{"compound": "SiH", "space_group": "P-3m1", "method": "HSE06+BSE", "BSE refractive index at 589 nm": 3.052}
{"compound": "spinel cadmium indate", "system": "+1% uniaxial strain along [001]", "method": "DFT-HSE06", "density [g/cm^3]": 6.935, "average nearest-neighbor distance [Å]": 2.183, "shortest Cd–X distance (X in the first shell) [Å]": 2.203, "d_max from Cd to its first coordination shell [Å]": 2.203, "mean strain normal to the load axis [%]": -0.391, "experiment": "unstrained CdIn2O4 (spinel, Fd-3m): density 6.92 g/cm³ (powder)"}
{"compound": "orthorhombic CuBSSe", "space_group": "I212121, #24", "method": "SG4", "hole eff. mass (directional harmonic avg.) [mₑ]": 0.574}
{"compound": "In3GaP2Sb2", "space_group": "C2/m", "method": "r²SCAN+SOC", "DOS within ~0.2 eV of EF [states/eV per atom]": 0.390}